r2SCAN+rVV10 with HSE06 band edges run on AsS (Pbcn), substitutional Cl impurity at the S site (ClS), 8d (0.13, 0.12, 0.45), at the defect's most favourable chemical potentials (remark: further charges may be stable) finished: ΔE_f(q = +1) with the Fermi energy at the VBM = 0.07 eV, ΔE_f(q = 0) with the Fermi energy at the VBM = 1.00 eV, ΔE_f(q = -1) with the Fermi energy at the VBM = 1.87 eV
r2SCAN with HSE06 band edges run on β-MoSi2, Si vacancy (VSi), under the most favorable growth conditions for the defect (remark: further charges may be stable) finished: ΔE_f(q = -4) with the Fermi energy at the VBM = 0.62 eV
r2SCAN+rVV10 with HSE06 band edges run on β-ThCl4, interstitial Th (Th_i), under the most favorable growth conditions for the defect (remark: From another starting structure this defect rearranged the whole cell, so a lower form exists, its energies are upper limits, and its levels may be wrong) finished: ΔE_f(q = +4) with the Fermi energy at the VBM = -12.17 eV, ΔE_f(q = +3) with the Fermi energy at the VBM = -9.71 eV, ΔE_f(q = +2) with the Fermi energy at the VBM = -6.74 eV, ΔE_f(q = +1) with the Fermi energy at the VBM = -2.92 eV, ΔE_f(q = 0) with the Fermi energy at the VBM = 1.38 eV, ΔE_f(q = -1) with the Fermi energy at the VBM = 6.01 eV
r2SCAN with HSE06 band edges run on zircon ScVO4, interstitial vanadium, under the most favorable growth conditions for the defect (remark: further charges may be stable) finished: ΔE_f(q = +5) with the Fermi energy at the VBM = -8.97 eV, ΔE_f(q = +4) with the Fermi energy at the VBM = -7.57 eV, ΔE_f(q = +3) with the Fermi energy at the VBM = -6.10 eV, ΔE_f(q = +2) with the Fermi energy at the VBM = -3.79 eV, ΔE_f(q = +1) with the Fermi energy at the VBM = -0.53 eV
r2SCAN+rVV10 with HSE06 band edges run on Ag2GeTeS2 (Imm2), Te on Ge's site, in the growth that favours it most finished: ΔE_f(q = +1) with the Fermi energy at the VBM = 1.38 eV, ΔE_f(q = 0) with the Fermi energy at the VBM = 1.41 eV, ΔE_f(q = -1) with the Fermi energy at the VBM = 2.48 eV, ΔE_f(q = -2) with the Fermi energy at the VBM = 3.84 eV
r2SCAN with HSE06 band edges run on In7GeIrO8 (F-43m), In vacancy, site 24g at 0.5 0.25 0.25, in the growth that favours it most finished: ΔE_f(q = -1) with the Fermi energy at the VBM = 4.28 eV, ΔE_f(q = -2) with the Fermi energy at the VBM = 6.65 eV
r2SCAN+rVV10 with HSE06 band edges run on YCuTe2 (P3m1), Sb on Te's site, site 1c at 2/3 1/3 0.28, in the growth that favours it most finished: ΔE_f(q = 0) with the Fermi energy at the VBM = 1.18 eV, ΔE_f(q = -1) with the Fermi energy at the VBM = 1.20 eV
r2SCAN with HSE06 band edges run on ordered Ga0.75Al0.25N (Pm), substitutional Mg impurity at the Ga site (MgGa), 1a site (0.5, 0, 0.67), most favorable growth conditions for the defect (remark: further charges may be stable) finished: ΔE_f(q = 0) with the Fermi energy at the VBM = 2.02 eV, ΔE_f(q = -1) with the Fermi energy at the VBM = 2.52 eV
r2SCAN with HSE06 band edges run on chalcopyrite AgGaSe2 (I-42d), substitutional Si impurity at the Ga site (SiGa), under the most favorable growth conditions for the defect (remark: further charges may be stable) finished: ΔE_f(q = +1) with the Fermi energy at the VBM = -0.39 eV, ΔE_f(q = 0) with the Fermi energy at the VBM = 0.99 eV, ΔE_f(q = -1) with the Fermi energy at the VBM = 3.13 eV
r2SCAN+rVV10 with HSE06 band edges run on CdSnSbP (Cc), Li on Cd's site, in the growth that favours it most finished: ΔE_f(q = 0) with the Fermi energy at the VBM = 1.00 eV, ΔE_f(q = -1) with the Fermi energy at the VBM = 1.02 eV
r2SCAN with HSE06 band edges run on pyrite-type CdS2, substitutional O impurity at the S site (OS), under the most favorable growth conditions for the defect (remark: further charges may be stable) finished: ΔE_f(q = 0) with the Fermi energy at the VBM = 1.50 eV, ΔE_f(q = -2) with the Fermi energy at the VBM = 3.78 eV
r2SCAN with HSE06 band edges run on pyrochlore-type La2Zr2O7, interstitial H (H_i), under the most favorable growth conditions for the defect (remark: further charges may be stable) finished: ΔE_f(q = +1) with the Fermi energy at the VBM = -1.96 eV, ΔE_f(q = -1) with the Fermi energy at the VBM = 4.61 eV
r2SCAN+rVV10 with HSE06 band edges run on C2H10N2O6P2Zn2 (P2_1/c), P vacancy (VP), assuming phase equilibrium with the bulk decomposition products finished: ΔE_f(q = -3) with the Fermi energy at the VBM = 19.51 eV
r2SCAN with HSE06 band edges run on Na5Pr4Si4O16F (I-4), F vacancy (VF), under the most favorable growth conditions for the defect finished: ΔE_f(q = +1) with the Fermi energy at the VBM = -4.36 eV, ΔE_f(q = 0) with the Fermi energy at the VBM = 0.54 eV, ΔE_f(q = -1) with the Fermi energy at the VBM = 6.22 eV
r2SCAN with HSE06 band edges run on ordered Ba0.5Sr0.5ZnOSe (P3m1), substitutional N impurity at the Se site (NSe), Wyckoff position 1b at (1/3, 2/3, 0.21), growth conditions that minimize the defect formation energy finished: ΔE_f(q = +1) with the Fermi energy at the VBM = 3.08 eV, ΔE_f(q = 0) with the Fermi energy at the VBM = 2.89 eV, ΔE_f(q = -1) with the Fermi energy at the VBM = 3.95 eV
r2SCAN with HSE06 band edges run on ZnAl2S4 (Fd-3m), S on Al's site, in the growth that favours it most finished: ΔE_f(q = +1) with the Fermi energy at the VBM = 0.81 eV, ΔE_f(q = 0) with the Fermi energy at the VBM = 2.73 eV, ΔE_f(q = -1) with the Fermi energy at the VBM = 5.05 eV
r2SCAN with HSE06 band edges run on Ca3Ti2O7 (Cmc21), Ti on Ca's site, site 8b at 0.19 0.24 0.08, in the growth that favours it most (remark: further charges may be stable) finished: ΔE_f(q = +2) with the Fermi energy at the VBM = -6.97 eV, ΔE_f(q = +1) with the Fermi energy at the VBM = -3.15 eV
r2SCAN with HSE06 band edges run on ordered AgGa0.5Al0.5S2 (I-4), S vacancy (VS), under the most favorable growth conditions for the defect finished: ΔE_f(q = +2) with the Fermi energy at the VBM = 0.27 eV, ΔE_f(q = +1) with the Fermi energy at the VBM = 2.00 eV, ΔE_f(q = 0) with the Fermi energy at the VBM = 1.87 eV, ΔE_f(q = -1) with the Fermi energy at the VBM = 4.03 eV, ΔE_f(q = -2) with the Fermi energy at the VBM = 6.73 eV
r2SCAN+rVV10 with HSE06 band edges run on Ag2CdGeTe2Se2 (C2), substitutional Sb impurity at the Ge site (SbGe), under the most favorable growth conditions for the defect finished: ΔE_f(q = +1) with the Fermi energy at the VBM = 0.64 eV, ΔE_f(q = 0) with the Fermi energy at the VBM = 1.13 eV, ΔE_f(q = -1) with the Fermi energy at the VBM = 1.97 eV
r2SCAN with HSE06 band edges run on ordered Mg0.5Hg0.25Cd0.25S (I-42m), Hg vacancy (VHg), under the most favorable growth conditions for the defect (remark: further charges may be stable) finished: ΔE_f(q = +4) with the Fermi energy at the VBM = 1.12 eV, ΔE_f(q = +3) with the Fermi energy at the VBM = 1.40 eV, ΔE_f(q = +2) with the Fermi energy at the VBM = 1.28 eV, ΔE_f(q = +1) with the Fermi energy at the VBM = 2.62 eV, ΔE_f(q = 0) with the Fermi energy at the VBM = 2.91 eV, ΔE_f(q = -1) with the Fermi energy at the VBM = 3.55 eV
r2SCAN with HSE06 band edges run on Sr2MgH6 (P-3m1), substitutional Al impurity at the Mg site (AlMg), assuming phase equilibrium with the bulk decomposition products finished: ΔE_f(q = +1) with the Fermi energy at the VBM = -1.88 eV, ΔE_f(q = 0) with the Fermi energy at the VBM = 1.81 eV, ΔE_f(q = -1) with the Fermi energy at the VBM = 5.58 eV
r2SCAN with HSE06 band edges run on Cu2CdSiS4 (Pmn21), Cu on Cd's site, in the growth that favours it most finished: ΔE_f(q = 0) with the Fermi energy at the VBM = 0.94 eV, ΔE_f(q = -1) with the Fermi energy at the VBM = 1.07 eV
r2SCAN with HSE06 band edges run on Si2(CN2)N2 (Aea2), substitutional Ti impurity at the C site (TiC), assuming phase equilibrium with the bulk decomposition products finished: ΔE_f(q = +2) with the Fermi energy at the VBM = 2.25 eV, ΔE_f(q = +1) with the Fermi energy at the VBM = 2.26 eV, ΔE_f(q = 0) with the Fermi energy at the VBM = 3.89 eV, ΔE_f(q = -1) with the Fermi energy at the VBM = 8.15 eV, ΔE_f(q = -2) with the Fermi energy at the VBM = 12.53 eV, ΔE_f(q = -3) with the Fermi energy at the VBM = 17.79 eV
r2SCAN with HSE06 band edges run on AgZn2InS4 (I-42m), substitutional F impurity at the S site (FS), under the most favorable growth conditions for the defect finished: ΔE_f(q = +1) with the Fermi energy at the VBM = 0.07 eV, ΔE_f(q = -1) with the Fermi energy at the VBM = 3.28 eV